DFT results

When a Ni-for-Zn substitution in ordered Cd0.5Zn0.5Se (P-4m2, tetragonal) is calculated with r2SCAN+rVV10 with HSE06 band edges, the N_unpaired (q = +1) is 3, the N_unpaired (q = 0) is 2 and the N_unpaired (q = -1) is 1.
We ran r2SCAN with HSE06 band edges on C on the Al site in hexagonal Al4SiC4 (site 2a at 0 0 0) (remark: further charges may be stable) and found that its N_unpaired (q = +1) is 0.00 and its N_unpaired (q = 0) is 1.
We ran r2SCAN with HSE06 band edges on Ag on In's site in Ag2InGaO4 (P-3m1) and found that its N_unpaired (q = +2) is 0.00, its N_unpaired (q = +1) is 1, its N_unpaired (q = 0) is 2 and its N_unpaired (q = -1) is 1.
When O vacancy in orthorhombic-I ZrO2 (Pbca) (site 8c at 0.13 0.71 0.37) is calculated with r2SCAN with HSE06 band edges (remark: further charges may be stable), the N_unpaired (q = +2) is 0.00, the N_unpaired (q = +1) is 1 and the N_unpaired (q = 0) is 0.00.
We ran r2SCAN with HSE06 band edges on Si vacancy in BaSiO3 (P212121) and found that its N_unpaired (q = +2) is 2, its N_unpaired (q = +1) is 1, its N_unpaired (q = 0) is 2, its N_unpaired (q = -1) is 1, its N_unpaired (q = -2) is 0.00 and its N_unpaired (q = -4) is 0.00.
When an As-for-S substitution in Ca2P2S6 (P21/c, monoclinic) (site 4e at 0.27 0.69 0.95) is calculated with r2SCAN with HSE06 band edges, the N_unpaired (q = +3) is 0.00, the N_unpaired (q = +2) is 1, the N_unpaired (q = +1) is 0.00, the N_unpaired (q = 0) is 1 and the N_unpaired (q = -1) is 0.00.
We ran r2SCAN+rVV10 with HSE06 band edges on a N-for-Se substitution in guanajuatite (Bi2Se3) (site 4c at 0.22 0.25 0.3) and found that its N_unpaired (q = +3) is 0.00, its N_unpaired (q = +2) is 1, its N_unpaired (q = +1) is 0.00 and its N_unpaired (q = -1) is 0.00.
We ran r2SCAN with HSE06 band edges on a Sr-site vacancy in calcium ferrite-type In2SrO4 (remark: further charges may be stable) and found that its N_unpaired (q = +3) is 1, its N_unpaired (q = +2) is 0.00, its N_unpaired (q = 0) is 0.00, its N_unpaired (q = -1) is 1 and its N_unpaired (q = -2) is 0.00.